| Crystal | Symmetry | Case | Functional | Remark | Surface energy γ [J/m²] |
|---|---|---|---|---|---|
| Ag2Cu3Cl4Br | #160 | (11-20) surface plane, film thickness 7.9 Å | DFT (LDA) | doubtful: it includes the strain energy of another functional's geometry | 0.13 |